HSE06 hybrid DFT predicts that a Hf atom (bonded to 6 O at 1.92 to 2.63 Å; 1.7 Å into the amorphous HfO2 from the interface) in a stack of bilayer of a-HfO2 on top of a-SiO2 (remark: one small model of the interface) has a q_Hf (IAO, ground state) of 1.60 e.

HSE06 hybrid DFT predicts that a Hf atom (bonded to 6 O at 1.98 to 2.22 Å; 2.3 Å from the defect's centre; 3.7 Å into the amorphous HfO2 from the interface) at an O vacancy (charge +2; 4.1 Å into the amorphous HfO2 from the interface) in a stack of amorphous HfO2 on amorphous Al2O3 (remark: one small model of the interface) has a q_Hf (IAO, ground state) of 1.56 e.

HSE06 hybrid DFT predicts that a Hf atom (bonded to 7 O at 2.09 to 2.34 Å; 4.9 Å into the amorphous HfO2 from the SiO2/HfO2 interface nearest the channel's upper face) in a stack of Al-doped HfO2/SiO2/Si(001) (remark: one small model of the interface) has a q_Hf (IAO, ground state) of 1.58 e.